DFT results

[DFT (r2SCAN)] V2S5 (vanadium(V) sulfide) in #139: formation energy = -0.41 eV per atom